Calculated properties

Calculations on AlCl3(110) (C2/m) (terminated by Cl over Cl and Al, from the bulk band edges) with r²SCAN+rVV10 yield an electron affinity (EA) of 3.25 eV.

Calculations on Ba2CaV2O8(01-12) (R-3m) (terminated by O over Ba, from the bulk band edges) with HSE06 yield a valence band maximum below the vacuum level of 7.40 eV.

Calculations on a Ce dopant on a Mg site in MgMoO4·H2O (P-1) with r²SCAN with HSE06 band edges (remark: further charges may be stable) yield an emission bandwidth at 300 K for electron capture by a center of charge +2 of 0.67 eV.

With r2SCAN, we obtain for Mg2SnSiP4(001) (I-4) (terminated by a half-occupied layer of P over MgSi and, on the other side, terminated by a half-occupied layer of P over MgSn) an average surface energy of 1.04 J m⁻², an occupied surface-state energy relative to the VBM of 0.93 eV, an energy of the lowest unoccupied surface state below the CBM of 0.74 eV and a mean tensile surface stress τ (in-plane average) of 1.2 N/m.